First-principles data

formula & space group & theory & mass fraction released as Se in the first step [%] \\
\hline
monoclinic K$_3$Ca$_2$Y$_3$Se$_8$ & Pm & r²SCAN+rVV10 & 43.2 \\
Sr2HfSe4 & Pbam & r²SCAN+rVV10 & 11.8 \\
orthorhombic BaLa$_2$ThSe$_6$ & Pmc2$_1$ & r²SCAN+rVV10 & 7.0 \\